| compound | space group | functional | remark | result |
|---|---|---|---|---|
| Li4BaAg2 | P42/mnm | r2SCAN meta-GGA | - | NN Li–Ag separation 2.84 Å; NN Ba–Ag separation 3.34 Å |
| SrLa₂Ag₂Al₇ intermetallic | #166 | r2SCAN meta-GGA | - | worst-axis resistivity scaling figure of merit ρ0 × λ 26.9 ×10⁻¹⁶ Ω m² |
| LaNi₃AuGa intermetallic | #10 | r2SCAN meta-GGA | - | elastic constant C11 194 GPa; elastic constant C12 109 GPa; elastic constant C13 94.5 GPa; elastic constant C22 222 GPa; elastic constant C23 84.0 GPa; elastic constant C33 197 GPa |
| LaHfPd₆ intermetallic | #123 | r2SCAN meta-GGA | metallic, and in good metals electrons carry most of the heat | bulk-to-shear modulus ratio 2.30; longitudinal speed of sound 4.47 km/s; transverse sound velocity 2.35 km/s; average sound speed v_avg 2.63 km/s; Debye temperature TD 303 K; κ_min 0.77 W m⁻¹ K⁻¹ |